First-principles data

With r2SCAN+D3(BJ), we obtain for Re-site Ga (next to 4 S and 2 Se) in orthorhombic MoReS$_{3}$Se (Pmm2) (1 in 4) a density of states within about 0.4 eV of the Fermi energy of 0.394 states/eV per atom.
Calculations on a two-dimensional (2D) nanosheet of rhombohedral Te$_{8}$TiZr$_{3}$ (R$\bar{3}$m) (3 layers) with HSE12s yield an E$_{vac}$ − E$_{F}$ of 4.99 eV.
With DFT (PBEsol), we obtain for a (001)-oriented surface of orthorhombic tin dioxide (SnO$_{2}$) (Pnma) (11.3 Å film) an electron affinity χ of 6.68 eV. Experimentally, SnO2 (P42/mnm) has an electron affinity of 4.8 eV.
Calculations on Pd substituting for Ni in FeNiZn2 (P4/mmm) (1 in 8) with r2SCAN meta-GGA yield a density of states within about 0.4 eV of the Fermi energy of 0.486 states/eV per atom, a spin polarization around the Fermi energy of -37.48 %, a total spin moment per cell of 20.12 μB and a highest spin moment of any atom of 2.832 μB.
Calculations on monoclinic MnO$_{4}$Pd (P2$_{1}$/c) with DFT (PBEsol) (remark: doubtful: it relaxed to a cell whose proportions differ from the given one's by over 8%) yield a highest spin moment of any atom of 2.258 μB.
Calculations on a neutral W vacancy (14-fold site) in trigonal CrMoW (P3m1) (36-atom cell) with DFT-LDA yield a density of states within about 0.4 eV of the Fermi energy of 0.750 states/eV per atom.
With PBEsol+DMFT, we obtain for gamma′-Co$_{3}$Ti a largest paramagnetic-state d-shell local moment at long times of 0.370 μB and a max. d-shell μ$_{inst}$ of 1.615 μB.
Calculations on a (10$\bar{1}$1)-oriented surface of rhombohedral MoPd$_{4}$ (R$\bar{3}$m) (4.7 Å film) with r2SCAN+D3(BJ)-ATM yield an E$_{vac}$ − E$_{F}$ of 4.81 eV.
Calculations on a (110)-oriented surface of orthorhombic Ga$_{3}$N$_{2}$P (Cmc2$_{1}$) (10.2 Å film) with r2SCAN meta-GGA yield an electron affinity χ of 3.92 eV.
Calculations on a (110)-oriented surface of tetragonal MoRh$_{4}$Zr$_{5}$ (P4/mmm) (7.0 Å film) with r2SCAN meta-GGA yield an E$_{vac}$ − E$_{F}$ of 4.03 eV.
Calculations on a (11$\bar{2}$0)-oriented surface of trigonal CrMo$_{2}$N$_{4}$V (P3m1) (5.5 Å film) with HSE06 hybrid DFT yield a density of states within about 0.2 eV of the Fermi energy of 0.337 states/eV per atom.
With DFT (PBEsol), we obtain for a (010)-oriented surface of orthorhombic MgNi$_{5}$ (Cmmm) (10.7 Å film) an E$_{vac}$ − E$_{F}$ of 4.92 eV.
With r2SCAN meta-GGA, we obtain for orthorhombic Al$_{3}$EuMg (F222) a longitudinal acoustic velocity (polycrystalline average) of 5.361 km s⁻¹, a polycrystalline transverse sound velocity of 3.306 km s⁻¹ and a Debye temperature derived from elastic moduli of 385.2 K.
Calculations on a neutral N vacancy in TiV2N (P4/nmm) (32-atom cell, from the pure elements) with DFT (PBEsol) yield an energy of formation of 3.87 eV.
Calculations on a (11$\bar{2}$0)-oriented surface of rhombohedral AgAu$_{3}$Zn$_{4}$ (R$\bar{3}$m) (4.4 Å film) with r2SCAN meta-GGA yield a ⟨d$_{NN}$⟩ of 2.682 Å, a film thickness (nucleus to nucleus) of 2.499 Å and a shortest interatomic distance of 2.647 Å.
With HSE06 hybrid DFT, we obtain for a (100)-oriented film of CoPt$_{2}$Zr (about 8 Å thick ({110} on the underlying tetragonal axes), with Ni for the outermost Co) (remark: doubtful) an E$_{vac}$ − E$_{F}$ of 4.44 eV.